Computed values

Sn2CuIn (P4/mmm); MACE-MPA-0 (machine-learned potential); volume per atom: 23.5 Å^3/atom
Al6P5As (P-4m2); PET-MAD-S 1.6 (machine-learned potential); G_VRH: 46.32 GPa; Hill-averaged Young's modulus: 115.8 GPa; C11: 148.2 GPa; C12: 26.98 GPa; C13: 56.64 GPa; C33: 118.8 GPa
Mg₂TiZn₆ (P6/mmm, #191); BEEF-vdW; formation energy per atom: -0.11 eV per atom
Ca₃Au₂ (P3̄m1, #164); DFT (PBEsol); formation energy per atom: -0.63 eV per atom
half-Heusler ZrRhBi, biaxially strained by +1% in the (001) plane; DFT (PBEsol) (remark: doubtful); static εr: 26.0
La₂NiP₂ (I4/mmm, #139); DFT (r2SCAN); frequency of the lowest Γ-point optical mode (negative values denote imaginary frequencies): 61.80 cm⁻¹
Ba₂CaZn (Cmm2, #35); r2SCAN+SOC; DOS near EF (about ±0.4 eV): 1.117 states/eV per atom
SnGe₃ (Imm2, #44); DFT (r2SCAN); formation energy per atom: 0.08 eV per atom